DFT results

r²SCAN predicts that interstitial oxygen in amorphous indium gallium zinc oxide (In:Ga:Zn = 2:1:3) (at a site where it rests at charge 0 as a peroxide ion, with O bonded to Zn at 2.01 Å, Zn at 2.01 Å, Zn at 2.05 Å, and O bonded to Zn at 1.92 Å, In at 2.20 Å, Fermi level at the conduction band minimum, against ½O2) (remark: a learned potential made the glass; not checked against measurements, and a related check on crystals missed; one site in one model) has a formation energy (charge 0) of 0.59 eV and a formation energy (charge -2) of -0.85 eV. optB88-vdW//rev-vdW-DF2 predicts that tetragonal Nb₃Si₂ [P4/mbm] has an energy of formation of -0.56 eV per atom. ωB97M-V/C-PCM//B3LYP-D4 predicts that Si-Ge bond breaking by HF(aq) in SiGe modeled as a SiH₂(GeH₃)-GeH₃ cluster (3 extra explicit H2O, [etchant] = 1 M, associative alternative to the lowest pathway found) (remark: this method missed its lab check; ωB97M-V's barriers for Ge and SiGe are far above those from measured etch rates) has a Gibbs energy barrier at 25 °C (largest rise from the reactants or any minimum reached first) of 112.9 kJ/mol. RPBE on rescaled rev-vdW-DF2 geometries gives Ru in place of one Al atom in the top plane of the Al-terminated RuAl(100) surface (remark: the same calculation in rev-vdW-DF2 missed its lab check on pure metals; magnetic, but relaxed without spin; reference state: magnetic, but relaxed without spin) a segregation energy (from the like site 5.8 Å deep, negative if this site is favored) of 0.42 eV.